Computed values

Within PBEsol+D3, Mg1 S2 (space group Pa-3, cubic) is found to have a calculated bandgap of 2.41 eV. Ge4 Mn3 Zr2 (space group Fmmm, orthorhombic) was studied in r2SCAN-L, where its calculated bandgap equals 0.00 eV.